Simulation summary

crystal; method; remark; result
substitutional Re on the Mo site in freestanding 2H-MoTe2 monolayer; rev-vdW-DF2; "a lower bound, as the guest's own compounds aren't counted; not checked against measurements"; "E^f[D^0] at the Mo-rich limit, with hcp Re as the Re reservoir 1.50 eV; E^f[D^0] at the Te-rich limit, with hcp Re as the Re reservoir 0.97 eV"
Cl_Se in free-standing monolayer GaSe; rev-vdW-DF2; "a lower bound, as the guest's own compounds aren't counted; not checked against measurements"; "E^f(q = 0) at the Ga-rich limit, Cl chemical potential set by gaseous Cl2 -0.37 eV; E^f(q = 0) at the Se-rich limit, Cl chemical potential set by gaseous Cl2 0.68 eV"
Co interstitial within a freestanding 2H-WSe2 monolayer; r2SCAN+rVV10; "the same atoms are lower as another defect; not checked against measurements"; ΔH_f for q = 0 with hcp Co as the reservoir 3.31 eV
C on B's site beside P on N's site in free-standing monolayer h-BN; r2SCAN+rVV10; "depends on the cell's size; not checked against measurements"; formation energy when neutral (from graphite, black P, α-B and N2 gas) 7.57 eV